When the gas-phase reaction La(SiH3)3 → La(SiH3)2 + SiH3 is calculated with PBE0-D3(BJ), the La-Si distance to the leaving ligand in the reactant is 3.023 Å, the total Wiberg-Mayer bond order to the leaving ligand is 0.89, the relaxed force constant of the bond that breaks is 75 N/m, the Bader charge on the leaving ligand in the reactant is -0.58 e and the electronic dissociation energy to unrelaxed fragments is 246 kJ/mol.
When the fourth intermediate in the aqueous cleavage of the Si-O bond of Si(OSiH3)2(NH2)-OSiH3 (a cluster model of silicon oxynitride) by H3PO4 (3 further explicit waters, etchant at 1 mol/L, associative path; at this point: adduct) is calculated with B3LYP-D4/C-PCM, the Si-O distance (bond to the leaving group) is 1.923 Å.
We ran scalar-relativistic CCSD(T) on an isolated pair of neutral Cl and Cd atoms (lowest electronic state found, head-on collision, by centre-of-mass energy) (remark: not checked against measurements) and found that its distance of closest approach (at 1000 eV) is 0.573 Å and its distance of closest approach (at 3000 eV) is 0.3887 Å.
We ran r2SCAN with semicore states on a Zn atom (bonded to 4 O at 1.93 to 2.10 Å) in a-InGaZnO (In:Ga:Zn = 1:2:1) (defect-free, quenched sample 2) (remark: such values missed their lab check; a learned potential made the glass; the sign means little, as η is near 1) and found that its quadrupole coupling C_Q of ⁶⁷Zn is 10.5 MHz.
When an O atom (neighbours Ga at 1.84 Å (which has 3 O), Zn at 1.99 Å (4 O), In at 2.06 Å (6 O); 3.07 Å from the defect) at an O vacancy holding one H (charge 0; as H on metal; the missing O was bonded to 1 Ga and 2 Zn; nearest metals Ga at 1.8 Å, Zn at 1.9 Å, Zn at 2.1 Å, Zn at 2.8 Å and Zn at 3.8 Å) in low-density a-InGaZnO4 (ρ = 5.24 g/cm³) is calculated with HSE06 on r2SCAN geometries (remark: not checked against measurements; a learned potential made the glass; it may ionize in a larger cell; this form is never the stable one in HSE06), the isotropic ¹⁷O hyperfine coupling is -65.0 MHz, the principal ¹⁷O hyperfine value (smallest in size) is -45.0 MHz, the principal ¹⁷O hyperfine value (middle in size) is -46.0 MHz and the principal ¹⁷O hyperfine value (largest in size) is -103 MHz.
We ran LAK on r2SCAN geometries on an O atom (neighbours Ga at 1.93 Å (which has 3 O), Ga at 1.93 Å (6 O), In at 2.19 Å (6 O); 3.29 Å from the defect) at an O vacancy holding one H (charge -1; as H on metal; the missing O was bonded to 3 In and 1 Ga; nearest metals Ga at 1.7 Å, In at 1.8 Å, In at 2.5 Å, Ga at 3.6 Å and Ga at 3.7 Å) in non-crystalline In-Ga oxide of metal composition In:Ga = 1:1 (remark: such values missed their lab check; a learned potential made the glass; metals trap two of the electrons, and in HSE06 such forms are almost never as stable as charge +1) and found that its quadrupole coupling C_Q of ¹⁷O is -2.17 MHz and its field-gradient asymmetry η is 0.81.
When Mo5 cluster on Ag(111) (unreacted with the surface) is calculated with GGA-PBEsol (remark: the same calculation in r2SCAN+rVV10 missed its lab check; rests on an intact structure that is metastable against reacting with the surface), the energy of the heaped or upright form less the flat-lying form is -0.56 eV.
We ran rev-vdW-DF2//r2SCAN+rVV10 on the reaction Al* + 3 F* + 3 Sn(acac)2(g) → Al vacancy + Al(acac)3(g) + 3 SnF(acac)(g) at a top Al atom (originally bonded to 3 O and 3 F) on fluorinated α-Al2O3(0001), with 15.3 F per nm² (1.37 nm² cell) (remark: r2SCAN+rVV10 missed its lab check on which materials etch) and found that its overall reaction energy per atom removed is 2.32 eV.
We ran HSE06-D3(BJ)//r2SCAN+rVV10 on the reaction GeH4(g) + H* → GeH3* + H2(g) (exchange with a surface group; the molecule's Ge atom gives one of its own H atoms to the leaving group, and takes the surface's) at a surface Ge atom next to Ge on hydrogen-covered silicon (001) 2×1 surface (2.36 nm² cell) (remark: not checked against measurements) and found that its adsorption energy before reaction (negative if bound) is -0.29 eV, its reaction energy (from the separated reactants to the separated products) is -0.53 eV, its reaction energy (from the separated reactants to the adsorbed products, before desorption) is -0.58 eV and its desorption energy of the gaseous product is 0.05 eV.
When the first intermediate in the aqueous cleavage of the Si-F bond of SiF3-F by H3PO4 (3 further explicit waters, etchant at 1 mol/L, associative path; at this point: adduct) is calculated with B3LYP-D4/C-PCM, the Si-F distance (bond to the leaving group) is 1.689 Å, the Si-O distance (new bond) is 1.682 Å and the angle between the new bond and the bond to the leaving group is 91 degrees.
When polar orthorhombic (Pca21) HfO2 with Ca on 6.25% of the cation sites and compensating vacancies on 3.12% of the O sites ((111) film at 0% biaxial strain, one quasi-random Hf30Ca2O62 cell, single domain, axis 1 the long one and 3 along the polarization as counted from fluorite) is calculated with GGA-PBEsol (remark: not checked against measurements), the piezoelectric constant d33,f of a clamped film (along its normal) is -1.70 pm/V.
We ran r2SCAN+rVV10//rev-vdW-DF2 on HfHN adsorbed on the Hf/N termination of HfN(100) (remark: the same calculation in rev-vdW-DF2 missed its lab check; the program warned about an electronic state) and found that its formation energy (against Hf(s), NH3(g) and H2(g)) is -0.70 eV.